Cu(110) clean surface, reaction CoCp(CO)2 → Co(C5H5)(CO)* + CO* (dissociative adsorption), 1.08 nm² supercell by r2SCAN+rVV10 (remark: a structure isn't fully relaxed) => Bader charge on the reacting Cu atom in the transition state 0.15 e, Bader charge on the reacting Co atom in the transition state 0.58 e, Bader charge on the reacting C atom in the transition state 0.76 e